Simulation summary

Calculations on the Σ17 (410)[001] symmetric tilt grain boundary in fcc Cu (tension ⊥ GB, T = 0 K, fixed lateral cell, 54-site bicrystal, min. width 3.6 Å, GB–GB distance 12 Å, E_cut 450 eV, ε vs. clean bicrystal length, tension > 0) with RPBE yield a σn at ε = 13.5% of 10.8 GPa.